Crystal & Symmetry & Case & Method & Ionization energy [eV] \\
\hline
LaNaO2 & I41/amd & (110) surface, 10.2 Å film & HSEsol & 4.51 \\
CrOBr & Pmmn & sheet, 1 layer & rev-vdW-DF2 & 5.41 \\